Li2C6H4O8S2·2H2O (space group P-1, #2) was studied in r2SCAN+rVV10, where its energy of formation equals -1.00 eV per atom.